Simulation summary

formula, case, method, remark, energetically favored charge state with the Fermi level at the top of the valence band of amorphous InGaZn4O7 [e], stable charge state at the CBM of amorphous InGaZn4O7 [e]
interstitial O near the interface of amorphous HfO2 on amorphous InGaZn4O7, "3.1 Å into the amorphous InGaZn4O7 from interface 1, bonded to 1 Ga + 1 In + 2 Zn at charge 0, bonded to 1 Ga + 1 In + 2 Zn at charge -2", HSE06 hybrid DFT, one site in one model; shallow levels aren't counted; includes a wider rearrangement of the stack, 0.00, -2